Calculated properties

| Formula | System | Method | Remark | Adsorption energy E_ads (negative = exothermic) [eV] |
|---|---|---|---|---|
| SiI4 on a clean silicon (100) surface, p(2×2) reconstruction with asymmetric (buckled) dimers | associative (non-dissociative) adsorption at 0.85 nm⁻² | rev-vdW-DF2//r²SCAN+rVV10 | the same calculation in r2SCAN+rVV10 missed its lab check; at best metastable, as a reacted form is lower in r2SCAN+rVV10 | -0.87 |
| NMe3 adsorbed on α-cristobalite SiO2(101) with 2.4 OSiMe3 and 2.4 OH per nm² | associative (non-dissociative) adsorption at 0.61 nm⁻² | rev-vdW-DF2//r²SCAN+rVV10 | not checked against measurements; distant slab atoms move, so it may depend on the cell's size; one of several forms of this termination | -0.56 |